DFT results

| Crystal | Symmetry | System | Method | Remark | Tantalum-181 hyperfine A-tensor principal value closest to zero [MHz] | Intermediate-magnitude principal value of the ¹⁸¹Ta hyperfine coupling tensor [MHz] | Principal ¹⁸¹Ta hyperfine coupling constant (largest in magnitude) [MHz] |
|---|---|---|---|---|---|---|---|
| monoclinic HfO2 | P21/c | Ta_Hf-Al_Hf, charge +1, spin 1/2, about C1 symmetry, nucleus: Ta with 7 O at 1.95 to 2.24 Å, part of the defect, 4.04 Å from the atom with the most spin | HSE | transition-metal guests' couplings missed their lab check; a lower, rearranged state exists; the PAW potential made test molecules' isotropic parts too large; the isotropic part lacks core polarization; in a test radical the isotropic part was over 25% off the all-electron value | 0.57 | 0.74 | 1.49 |
| zinc blende Si0.5Ge0.5 | - | Ta_Si, an ordered alloy, charge -1, spin 1, about Td symmetry, nucleus: Ta with 4 Ge at 2.52 Å, part of the defect and with the most spin | HSE | transition-metal guests' couplings missed their lab check; much of the isotropic part may be the PAW potential's error; the PAW potential made test molecules' isotropic parts too large; the orbital term is left out, and may be large; the isotropic part lacks core polarization; in a test radical the isotropic part was over 25% off the all-electron value | -105 | -105 | -105 |
| HfZrO4 | Pc | Al on Hf's site next to Ta on Hf's site, polar orthorhombic phase, Hf and Zr in alternate (001) planes, charge +1, spin 1/2, about C1 symmetry, nucleus: Ta with 7 O at 1.92 to 2.28 Å, part of the defect, 4.18 Å from the atom with the most spin | HSE | transition-metal guests' couplings missed their lab check; the PAW potential made test molecules' isotropic parts too large; the isotropic part lacks core polarization; in a test radical the isotropic part was over 25% off the all-electron value | -0.32 | -0.52 | 0.57 |